In2NiYb in Cmcm was studied in DFT (r2SCAN), where its net magnetic moment equals 0.00 μB per atom.